Simulation summary

* the reaction Rh(MeCp)(chd)* + O* → Rh(cyclo[C(CH2)CHCHCHCH])(chd)* + OH* on Rh(100), chd: 1,3-cyclohexadiene: rev-vdW-DF2 TS C···H distance (bond cleavage) 1.40 Å, transition-state H–O distance for the bond being formed 1.42 Å, magnitude of the imaginary vibrational wavenumber at the saddle point, slab kept rigid 1365 cm-1, net atomic Bader charges summed over the adsorbate in the transition state -0.52 e, ΔZPE‡ (forward) -0.11 eV
* the reaction Ru(chd)(CO)3* → Ru(cyclo[CH2CHCHCHCHCH])(CO)3* + H* on Ru(0001) precovered with 3.8 CO per nm², 1.59 nm² cell, chd: 1,3-cyclohexadiene: rev-vdW-DF2 TS C···H distance (bond cleavage) 1.41 Å, magnitude of the imaginary vibrational wavenumber at the saddle point, slab kept rigid 564 cm-1, net atomic Bader charges summed over the adsorbate in the transition state -0.81 e, ΔZPE‡ (forward) -0.19 eV
* loss of one H atom from adsorbed CH3CCH to the surface, forming CH2CCH* and H*, on Al-terminated Ni2Al3(10-11): rev-vdW-DF2 TS C···H distance (bond cleavage) 1.63 Å, magnitude of the imaginary vibrational wavenumber at the saddle point, slab kept rigid 1055 cm-1, net atomic Bader charges summed over the adsorbate in the transition state -2.76 e, ΔZPE‡ (forward) -0.15 eV
* CH3CH2I(a) → CH2CH2I(a) + H(a) on the Ir(111) surface with a preadsorbed iodine density of 4.8 atoms/nm², 1.03 nm² of surface per periodic cell: rev-vdW-DF2 (remark: the layer rearranges into a higher form than its reference, and a lower one may exist) TS C···H distance (bond cleavage) 1.53 Å, magnitude of the imaginary vibrational wavenumber at the saddle point, slab kept rigid 759 cm-1, net atomic Bader charges summed over the adsorbate in the transition state 0.21 e, ΔZPE‡ (forward) -0.14 eV
* elementary step CH3CH2CH2* → CH3CHCH2* + H* on D0₂₃-type ZrAl3(110) with Al termination: rev-vdW-DF2 TS C···H distance (bond cleavage) 1.65 Å, magnitude of the imaginary vibrational wavenumber at the saddle point, slab kept rigid 731 cm-1, net atomic Bader charges summed over the adsorbate in the transition state -0.83 e, ΔZPE‡ (forward) -0.17 eV
* the reaction cyclo[CCCCHCHCH]* → cyclo[CCCCCHCH]* + H* on Si/Ti-terminated Ti5Si3(0001): rev-vdW-DF2 (remark: the program warned about an electronic state) TS C···H distance (bond cleavage) 1.91 Å, magnitude of the imaginary vibrational wavenumber at the saddle point, slab kept rigid 884 cm-1, net atomic Bader charges summed over the adsorbate in the transition state -2.86 e, ΔZPE‡ (forward) -0.22 eV
* loss of one H atom from adsorbed CH2 to the surface, forming CH* and H*, on Al-terminated NiAl(100): rev-vdW-DF2 TS C···H distance (bond cleavage) 1.61 Å, magnitude of the imaginary vibrational wavenumber at the saddle point, slab kept rigid 1248 cm-1, net atomic Bader charges summed over the adsorbate in the transition state -2.08 e, ΔZPE‡ (forward) -0.20 eV